Calculated properties

formula, space group, system, theory, remark, result
rock salt Al0.67Sc0.33N with Mg on 8.33% of the cation sites and Ti on 8.33% of the cation sites, -, "stress-free, one quasi-random Al24Sc16Ti4Mg4N48 cell", LDA, not checked against measurements, a lattice parameter 4.209 Å
CH3C(CH)OH(ads) on CoSi2(110) with Co/Si termination, -, -, r²SCAN+rVV10//rev-vdW-DF2, the same calculation in rev-vdW-DF2 missed its lab check, "formation energy referenced to gas-phase CH4, H2O and H2 2.68 eV"
the gas-phase dissociation SnH3(NiPr2)⁺ → SnH2(NiPr2) + H⁺, -, -, ωB97M-V//ωB97X-D3(BJ), not checked against measurements, dissociation energy D_0 9.34 eV
layer of adsorbed CH3O on aluminum-terminated Al3Ti (110), -, A = 1.4 nm², rev-vdW-DF2, the surface itself rearranges; at best metastable in rev-vdW-DF2, "φ (coverage 10.7 nm⁻²) 1.98 eV; adsorbate Bader charge, averaged over the adlayer, at 10.7 adsorbates/nm² -0.93 e"
reaction cyclo[CH(Si)CHCHCHCH]* → (Cp)* + Si* on Si-terminated NiSi2(111), -, -, rev-vdW-DF2, -, "length of the breaking Si-C bond in the transition state 2.15 Å; rigid-slab imaginary frequency at the first-order saddle point, given as a positive number 123 1/cm; total net Bader charge of the adsorbed species in the TS geometry 0.05 e; zero-point vibrational energy correction to the forward reaction barrier -0.04 eV"
polar orthorhombic (Pca21) Hf0.5Zr0.5O2 with Ba on 3.12% of the cation sites and compensating vacancies on 1.56% of the O sites, -, "(111) film at -3% biaxial strain, one quasi-random Zr16Hf15BaO63 cell, single domain, axis 1 the long one and 3 along the polarization as counted from fluorite", PBEsol, not checked against measurements, "effective d33 of a film clamped by its substrate, along the film normal -5.06 pm/V"
ScPt2Si, Cmcm, "r2SCAN structure, axes a < c < b", LAK + Boltzmann transport with a constant mean free path, the same calculation in r2SCAN missed its lab check; a component's sign depends on the scattering that is assumed; so anisotropic that a polycrystal's value can lie far from the mean, "normal Hall coefficient at 295 K (low field along a, negative for n-type conduction) -4.03 ×10⁻¹⁰ m³/C; ordinary low-field Hall coefficient RH for B ∥ b at 295 K (negative for electrons) 2.79 ×10⁻¹⁰ m³/C; ordinary weak-field Hall coefficient at 295 K with the field along the c axis (negative for electron-like carriers) 3.10 ×10⁻¹⁰ m³/C; direction-averaged initial slope dρ_H/dB of the ordinary Hall resistivity at 295 K (negative if electron-like) 0.618 ×10⁻¹⁰ m³/C"
body-centered cubic molybdenum, -, Ni substitutional, PBEsol, this method missed its lab check, "trace of the relaxation volume tensor -4.1 Å^3; rate of change of formation energy with (110) in-plane biaxial tensile strain 78 meV/%; dE_f/dε (uniaxial stress ∥ [100], tensile ε > 0) 35 meV/%"
α-cristobalite SiO2(101) with 4.9 Si-CH3 per nm², -, "recoil ejection of O from the surface, 1.63 nm² slab at 0 K, O launched at 11.92 eV along the outward normal from 2.45 Å below the top atom, 2 bonds to substrate Si, single run", r²SCAN molecular dynamics, -, atomic-sphere magnetic moment of the O at t = 4.61 fs 0.00 μ_B; atomic-sphere magnetic moment of the O at t = 9.96 fs 0.00 μ_B; atomic-sphere magnetic moment of the O at t = 15.84 fs 0.40 μ_B; atomic-sphere magnetic moment of the O at t = 26.27 fs 1.15 μ_B; atomic-sphere magnetic moment of the O at t = 39.77 fs 1.31 μ_B; atomic-sphere magnetic moment of the O at t = 56.27 fs 1.40 μ_B
wurtzite AlN with Sc on 41.7% of the cation sites, -, "(0001) film at +3% biaxial strain, one quasi-random Al28Sc20N48 cell", r²SCAN+rVV10, -, Bader charge of Al (average) 2.49 e; Bader charge of Sc (average) 1.89 e; Bader charge of N (average) -2.24 e
β-Si3N4(0001) with a mixed termination of 6.0 NH2 nm⁻² and 6.0 NH nm⁻², -, "etch step (*N)2(*NH)SiF + PF5(g) → (*N)2SiF2···*NH(PF4) (PF5 adding across the Si-N back bond (to *NH)), in-plane cell area of 1.50 nm²", r²SCAN+rVV10, other bonds change too; the saddle covers only a later part of the step, difference in outward supercell dipole between the transition state and the starting surface (TS minus surface) -1.03 e Å
silicon-I, -, "As–vacancy pair (V_Si–As_Si), total magnetic moment 0 μB for q = +1 and 1 μB for q = 0", DD-r²SCAN, "such barriers missed their lab check, and real ones can be far lower", classical barrier for hole capture at charge state 0 (configuration-coordinate diagram) 0.02 eV; Marcus barrier height for hole trapping at the defect with charge 0 0.00 eV